VNbCN [Pm] was studied in PBEsol, where its mean distance from V to its 6 nearest neighbours equals 2.116 Å.
W$_{2}$VCrN$_{4}$ [P2/m] (1:1 superlattice) was studied in PBE, where its mean distance from V to its 6 nearest neighbours equals 2.119 Å and its mean distance from Cr to its 6 nearest neighbours equals 2.107 Å.